Calculated properties

When an O vacancy with added H and F near the interface of orthorhombic Hf0.5Zr0.5O2(100) on amorphous SiO2 (0.7 Å into the orthorhombic Hf0.5Zr0.5O2 from interface 1) is calculated with TASK (remark: one site in one model; a metastable level in HSE06; its depth differs with its charge; the same calculation in HSE06 missed its lab check), the position of the +1/0 level above the valence-band top of orthorhombic Hf₀.₅Zr₀.₅O₂ is 2.30 eV and the position of the 0/-1 level above the valence-band top of orthorhombic Hf₀.₅Zr₀.₅O₂ is 5.10 eV.